r2SCAN predicts that Co5Pt4 (Fm-3m) has a bulk modulus of 226 GPa.